ZnSnO2 (P2_1/m), at 9 GPa / PBE+D3(BJ) / V/N 13.3 Å3/atom
LiSb2GaSe5 (P3m1) / PBE+D3(BJ) / ρ_calc 5.792 g/cm³ / nearest-neighbor distance averaged over all atoms 2.694 angstrom / cell parameter a 3.911 angstrom / c-axis length 15.47 angstrom / ⟨d_NN⟩ (Li site, 6-fold coordination) 2.735 angstrom
BaSrTi2O6 (P4/mmm), +1.5% biaxial strain in the (001) plane / DFT-PBE (remark: doubtful) / m_h* (harmonic average over directions) 1.192 m_e
SnGe (F-43m) / DFT-r2SCAN / ΔE (vs. I-4m2 phase) -247.1 meV per atom
BeIn2P2S (P-6m2), on the lattice of BeLu2P2S / DFT-r2SCAN (remark: doubtful: the gap is so narrow that the bands may be inverted) / m_h* (harmonic average over directions) 0.381 m_e
WMoTe4 (P-6m2), -1.5% biaxial strain in the (0001) plane / rev-vdW-DF2 / cell parameter a 3.482 angstrom / c-axis length 14.20 angstrom / ρ_calc 8.801 g/cm³ / nearest-neighbor distance averaged over all atoms 2.725 angstrom / shortest W–X distance (X in the first shell) 2.729 angstrom / maximum first-shell W–neighbour separation r_max 2.729 angstrom
HgZn2S2Se (Imm2) / DFT-PBEsol / CBM effective mass 0.07 m_e
MoVTe4 (P-6m2), +0.75% biaxial strain in the (0001) plane / rev-vdW-DF2 / DOS near E_F (about ±0.2 eV) 0.300 states/eV per atom / spin polarisation near the Fermi level -33.41 % / largest local magnetic moment (spin contribution) 0.860 μ_B / E_strain 1.132 meV per atom / average of the two in-plane principal stresses (tension taken as positive) 0.927 GPa
ZrTiSi2 (Cmmm) / DFT-PBE / E_form -0.51 eV atom⁻¹
NiAs-type NiBi (P6_3/mmc), -1.6% biaxial strain in the (11-20) plane / DFT-PBEsol / V/N 18.6 Å3/atom
Tl2CO3 (C2/m), +1.5% biaxial strain in the (010) plane / DFT-r2SCAN / cell parameter a 11.19 angstrom / lattice parameter b 5.465 angstrom / c-axis length 7.023 angstrom / ρ_calc 7.364 g/cm³ / nearest-neighbor distance averaged over all atoms 1.778 angstrom / shortest C–X distance (X in the first shell) 1.294 angstrom [lab value: unstrained Tl2CO3 (monoclinic, C2/m): density 7.11 g/cm³ (298 K)]
SnGa2O4 (Ama2), +4.5% shear strain between [001] and [100] / PET-OMat-S+D3(BJ) (machine-learned potential) / E_strain 3.322 meV per atom / shear stress 1.562 GPa
NaLiClBr (R3m), -1.5% uniaxial strain along [0001] / MS2 (remark: doubtful) / m_h* (harmonic average over directions) 1.121 m_e
TlGaAl2Sb4 (P-4m2) / PET-OMat-S (machine-learned potential) / incompressibility 41 GPa
Sc2MnAlO6 (P4/mmm) / PET-OMat-S (machine-learned potential) / V/N 10.3 Å3/atom
Ge2BiSbTe5 (R3m) / PET-OMat-S (machine-learned potential) (remark: doubtful: it includes the strain energy of another functional's geometry) / E_form -0.12 eV atom⁻¹
KLaZrTiO6 (P2/m), at 4.5 GPa / DFT-HSE06 / calculated electronic band gap 3.62 eV
TiCrBi (P-62m) / DFT-PBE (remark: doubtful) / net spin moment 0.80 μB per atom
MoTe2, 2D sheet, +0.8% uniaxial strain in its plane, at right angles to a shortest lattice vector / HSE06@PBE / calculated lowest direct band-gap energy E_dir 1.715 eV
Zr2AlN (P6_3/mmc), +1.6% biaxial strain in the (0001) plane / DFT-PBEsol / DOS near E_F (about ±0.2 eV) 0.385 states/eV per atom / E_strain 7.080 meV per atom / average of the two in-plane principal stresses (tension taken as positive) 4.513 GPa
Sr2ZrOsO6 (P4/mmm) / MACE-MPA-0 (machine-learned potential) / incompressibility 159 GPa
CoPd (R-3m), +1.5% biaxial strain in the (10-10) plane, other dimensions held / DFT-PBEsol / net spin moment 1.12 μB per atom [lab value: unstrained CoPd (phase not stated): saturation moment per atom 1.16 μB]
MgCd2ZnO4 (Amm2) / PBE0@PBE / calculated lowest direct band-gap energy E_dir 2.570 eV
TiHfCN (P4/mmm), +0.5% biaxial strain in the (001) plane / optB88-vdW / V/N 11.0 Å3/atom